Q: What does PET-OMat-S+D3(BJ) (machine-learned potential) give for BAlAs₂ (space group Pmm2) (-3% biaxial strain in the (001) plane)?
A: The strain energy per atom is 17.23 meV per atom and the ⟨σ_∥⟩ (tension positive) is -5.394 GPa.

Task: estimate the EAM (force field) result for Cu₄Ti₃ (space group I4/mmm) (-1% biaxial strain in the (001) plane) (remark: doubtful: it relaxed to a cell whose proportions differ from the given one's by over 8%).
Answer: strain energy per atom 0.627 meV per atom and ⟨σ_∥⟩ (tension positive) -0.694 GPa

Task: estimate the DFT (PBEsol) result for Zn2SiO4-III (space group Pnma) (+1% biaxial strain in the (010) plane, other dimensions held).
Answer: strain energy per atom 1.433 meV per atom and ⟨σ_∥⟩ (tension positive) 1.833 GPa

Task: estimate the MACE-MPA-0 (machine-learned potential) result for In₂Zn₂MgO₆ (space group R3m) (+1% biaxial strain in the (11-20) plane).
Answer: strain energy per atom 1.368 meV per atom and ⟨σ_∥⟩ (tension positive) 1.660 GPa

Task: estimate the r2SCAN meta-GGA result for chalcopyrite ZnGeP2 (space group I-42d) (-1% biaxial strain in the (110) plane).
Answer: strain energy per atom 2.365 meV per atom and ⟨σ_∥⟩ (tension positive) -1.927 GPa

Task: estimate the rev-vdW-DF2 result for Ag₂RbFrTe₂ (space group P3̄m1) (+3.38% shear strain between [11-20] and [1-100]).
Answer: strain energy per atom 2.210 meV per atom and shear component of the stress tensor 0.582 GPa

Task: estimate the DFT (PBEsol) result for silicon(IV) oxide (space group Ibam) (-1.2% biaxial strain in the (010) plane).
Answer: strain energy per atom 0.959 meV per atom and ⟨σ_∥⟩ (tension positive) -0.972 GPa

Q: What does DFT (PBEsol) give for γ-Si3N4 (space group Fd-3m) (+3% biaxial strain in the (111) plane, other dimensions held)?
A: The strain energy per atom is 36.20 meV per atom and the ⟨σ_∥⟩ (tension positive) is 21.79 GPa.

Q: What does SevenNet-l3i5 (machine-learned potential) give for Zr₂N₂O (space group I4/mmm) (+1.6% biaxial strain in the (001) plane, other dimensions held)?
A: The strain energy per atom is 8.131 meV per atom and the ⟨σ_∥⟩ (tension positive) is 4.334 GPa.

Task: estimate the PET-OMAD-S (machine-learned potential) result for InAl4Sb5 (space group Imm2) (+1.5% biaxial strain in the (001) plane).
Answer: strain energy per atom 3.014 meV per atom and ⟨σ_∥⟩ (tension positive) 1.057 GPa

Q: What does Stillinger-Weber (force field) give for ordered CdS₀.₂Se₀.₂Te₀.₆ (space group R3m) (+1.6% uniaxial strain along [0001], other dimensions held)?
A: The strain energy per atom is 2.090 meV per atom and the axial stress under uniaxial loading (tensile positive) is 1.357 GPa.

Q: What does DFT (PBEsol) give for VAg₃Te₄ (space group P4̄3m) (-1% biaxial strain in the (110) plane)?
A: The strain energy per atom is 0.631 meV per atom and the ⟨σ_∥⟩ (tension positive) is -0.324 GPa.

Q: What does PBEsol+D3 give for ordered Ba₀.₅Sr₀.₅Te (space group R3̄m) (+3% uniaxial strain along [11-20], other dimensions held)?
A: The strain energy per atom is 6.349 meV per atom and the axial stress under uniaxial loading (tensile positive) is 1.747 GPa.

Task: estimate the DFT (PBEsol) result for CaSbO₂Cl (space group P2₁/m) (-1% biaxial strain in the (001) plane).
Answer: strain energy per atom 1.052 meV per atom and ⟨σ_∥⟩ (tension positive) -0.908 GPa

Q: What does r²SCAN+SOC give for ordered Ba₀.₂₅Sr₀.₅Ca₀.₂₅Te (space group P2/m) (+1% biaxial strain in the (100) plane)?
A: The strain energy per atom is 1.361 meV per atom and the ⟨σ_∥⟩ (tension positive) is 0.567 GPa.

Q: What does MACE-MPA-0+D3(BJ) (machine-learned potential) give for GaAg₂BO₄ (space group I4̄) (+0.75% biaxial strain in the (001) plane)?
A: The strain energy per atom is 0.455 meV per atom and the ⟨σ_∥⟩ (tension positive) is 0.843 GPa.

Task: estimate the PET-OMAD-S (machine-learned potential) result for Hg₄BeSe₅ (space group I4̄) (+2% biaxial strain in the (001) plane).
Answer: strain energy per atom 3.070 meV per atom and ⟨σ_∥⟩ (tension positive) 0.936 GPa

Task: estimate the HISS+SOC result for CdPb₃Te₄ (space group Pmmm) (-2% biaxial strain in the (001) plane) (remark: doubtful).
Answer: strain energy per atom 7.453 meV per atom

Q: What does DFT (PBEsol) give for Cd₂MgSeSTe (space group Cm) (+1% biaxial strain in the (001) plane)?
A: The strain energy per atom is 0.976 meV per atom and the ⟨σ_∥⟩ (tension positive) is 0.547 GPa.

Task: estimate the r2SCAN meta-GGA result for MgSrS₂O₈ (space group R3̄) (+1.5% biaxial strain in the (0001) plane).
Answer: strain energy per atom 2.157 meV per atom and ⟨σ_∥⟩ (tension positive) 1.924 GPa

Task: estimate the DFT (PBEsol) result for SnGe2Si5 (space group Pmm2) (-3.6% biaxial strain in the (100) plane).
Answer: strain energy per atom 29.46 meV per atom and ⟨σ_∥⟩ (tension positive) -5.780 GPa

Q: What does DFT (PBEsol) give for SiCN2 (space group Pmn21) (+1% biaxial strain in the (001) plane)?
A: The strain energy per atom is 2.588 meV per atom and the ⟨σ_∥⟩ (tension positive) is 4.542 GPa.

Task: estimate the vdW-DF-cx result for zinc-blende cadmium(II) sulfide (space group F4̄3m) (+1% uniaxial strain along [001]).
Answer: strain energy per atom 0.171 meV per atom and axial stress under uniaxial loading (tensile positive) 0.217 GPa

Task: estimate the DFT-LDA result for In3AlSb3As (space group Cm) (-1% uniaxial strain along [100]).
Answer: strain energy per atom 0.674 meV per atom and axial stress under uniaxial loading (tensile positive) -0.682 GPa